First-principles data

At the r2SCAN+SOC level, AgInSn (space group R-3m) (remark: doubtful: it includes the strain energy of another functional's geometry) shows a formation energy from the elements of 0.09 eV atom⁻¹.